La$_{3}$ScO$_{6}$ in #38, neutral La vacancy (site 2 of 2), 30-atom simulation cell by r2SCAN meta-GGA → largest spin moment on one atom 0.585 μB